Computed values

r²SCAN+rVV10 gives Ba2GeSbAs (P21/m) a permittivity at 633 nm (ε1) of 8.0 and a permittivity at 633 nm (ε2) of 7.6.